Computed values

| formula | space group | case | method | E_f [eV/atom] | lab value |
|---|---|---|---|---|---|
| N3S4Cl | Cmcm | - | r2SCAN+rVV10 | 0.3 | - |
| BaAuInO4 | C2/c | - | DFT (r2SCAN) | -1.6 | - |
| MnFeO2(OH) | No. 62 | - | r2SCAN+U+rVV10 | -1.6 | - |
| RuSiO4 | No. 4 | - | DFT (r2SCAN) | -2.0 | - |
| YMg3AsP2 | No. 164 | - | r2SCAN+rVV10 | -1.1 | - |
| MnFe5 | No. 216 | - | revTPSS | 0.1 | - |
| Na2TeI6 | No. 70 | - | r2SCAN+rVV10 | -0.7 | - |
| LaRuF7 | No. 14 | - | r2SCAN+rVV10 | -3.1 | - |
| CaFeN2 | P21/c | - | DFT (r2SCAN) | -0.6 | - |
| TlFeO3 | No. 161 | - | r2SCAN+U | -1.3 | - |
| SnMo2O5 | No. 14 | - | r2SCAN+rVV10 | -2.0 | - |
| Li3Ti3SbTe4 | No. 160 | - | DFT (r2SCAN) | -0.8 | - |
| PtWCl6 | No. 10 | - | r2SCAN+rVV10 | -0.8 | - |
| YMn4Al8 | No. 139 | - | DFT (r2SCAN) | -0.4 | - |
| Cu3NbTe4 | P-42m | - | r2SCAN+rVV10 | -0.2 | - |
| BaGa4C5 | No. 11 | - | r2SCAN+rVV10 | -0.2 | - |
| Ag2HgGeTe4 | I-4 | - | r2SCAN+rVV10 | -0.1 | - |
| Li8O(SO4)3 | No. 226 | - | DFT (r2SCAN) | -1.9 | - |
| LaYGa2O6 | Pmc21 | - | DFT (r2SCAN) | -3.0 | - |
| Si3N4 (silicon nitride) | No. 62 | - | DFT (r2SCAN) | -1.0 | Si3N4 (β, P63): formation enthalpy -852 kJ/mol |
| Zr3Mo4Se14 | No. 149 | - | r2SCAN+rVV10 | -1.1 | - |
| Y2MoO5 | P-1 | - | DFT (r2SCAN) | -3.2 | - |
| Ba3Pb2(BO3)3Cl | No. 20 | - | DFT (r2SCAN) | -2.6 | - |
| PtSc2S4 | P21/c | - | r2SCAN+rVV10 | -1.6 | - |
| Rh2SiSe5 | No. 55 | - | r2SCAN+rVV10 | -0.6 | - |
| Sc3In2N5 | No. 164 | - | DFT (r2SCAN) | -1.3 | - |
| Ca2W3Si4 | P21/c | - | DFT (r2SCAN) | -0.3 | - |
| Al2V3O6 | No. 12 | - | r2SCAN+U | -2.6 | - |
| Li27Cr4N16 | No. 217 | - | DFT (PBEsol) | -0.7 | - |
| RbNaZn2Se3 | P212121 | no spin | DFT (r2SCAN) | -1.1 | - |
| Hf2SnO5 | P-1 | - | r2SCAN+rVV10 | -3.2 | - |
| NaPdZn | No. 63 | - | DFT (r2SCAN) | -0.3 | - |